monoclinic HfO2 (P21/c)
functional: PBEsol
formation energy: -3.59 eV/atom
lab value: formation enthalpy = -1140 kJ/mol (monoclinic, 298 K)